Calculated properties

We ran r²SCAN on Al2LiMg2PTe4 [C2221, no. 20] and found that its bulk modulus K is 41 GPa. When BaCo2La2O8Th [P4/mmm, no. 123] is calculated with HSE, the maximum local moment m_max is 2.51 μB and the magnetization is 0.00 T. We ran r²SCAN on Ac4Be3O9 [P21, no. 4] and found that its net spin moment is 0.00 μ_B/atom. When Fe2PdAu [Pmma] is calculated with r²SCAN, the ΔE_f is -0.05 eV/atom. We ran r²SCAN on Ba5H18K2Mg3 [R-3m, no. 166] and found that its shear modulus G is 20 GPa and its Young's modulus is 49 GPa. When Cs3NbTe4 [Pnma] is calculated with an optimally tuned hybrid (PBE-based), the tuned fraction of short-range exact exchange is 28.9 % and the Wannier spread Ω of the orbital used for tuning is 3.59 Å². We ran r²SCAN on the (001) surface of RaRhAl4 [P4/nbm] (another cut) and found that its surface energy σ is 0.70 J m⁻². We ran HSE06, as a correction to r2SCAN on the (001) surface of Ba3SrCaO(O2)4 [P4/nmm] and found that its depth of the HSE06 conduction band minimum below the vacuum level is 1.47 eV. When AgCuIr2Y4 [P4/mmm, no. 123] is calculated with r²SCAN, the ΔE_f is -0.62 eV/atom. We ran r²SCAN on BeHfN2 [Cm] and found that its net spin moment is 0.00 μ_B/atom. When N11Ni34Zn12 [P4/mmm, no. 123] is calculated with r²SCAN, the net spin moment is 0.00 μ_B/atom. When a (10-17) slab of GdKO2 [R-3m, no. 166] is calculated with r²SCAN, the surface energy σ is 0.71 J m⁻².